r2SCAN+SOC gives Ca₃Y [P4/nmm] (remark: doubtful: it includes the strain energy of another functional's geometry) a heat of formation of 0.03 eV atom⁻¹.
DFT-r2SCAN gives the Ag₄Cu (110) surface [P4/mmm] (6.1 Å film) a WF of 4.35 eV.
DFT-PBEsol predicts that the (100) surface of Rh3Ni7 [C2/m] (12.7 Å film) has a γ_surf of 2.72 J/m².
MACE-MPA-0 (machine-learned potential) predicts that Co₈CrFe₃ [Cm] has a Debye temperature from elastic constants of 414.8 K.